Computed values

## a-InGaZnO$_{4}$ (6.9 OH/nm²), HfCl4 adsorbed on a full inhibitor layer of (dimethylamino)trimethylsilane (bound by SiMe3(NMe2) + H* → SiC3H9* + C2H7N; 3.4 per nm²), lateral cell area: 1.16 nm²
transition-state theory on ωB97M-V//r2SCAN+rVV10 results
remark: not checked against measurements; one patch of a glass that a learned potential made; the slab has a lower form; with estimated vibrations
decadic logarithm of the molecular desorption rate constant in s⁻¹ at 150 °C: 12.7

## compacted amorphous SiO$_{2}$, one HCl molecule, bottleneck of one cell, ring = 9 Si + 9 O, d(bottleneck center–nearest atom) = 1.99 Å in the unperturbed host, guest–host d$_{min}$ = 1.51 Å for H···O
rev-vdW-DF2 on r2SCAN+rVV10 geometries results
remark: not checked against measurements; the glass is a bond-switching model; for the intact gas, which may also react with the glass; the top is approximate, as no saddle converged
activation energy for permeation, from the gas phase to the top of the easiest path through the glass: 2.31 eV
activation energy for diffusion, from the most stable site to the top of the easiest path through the glass: 2.17 eV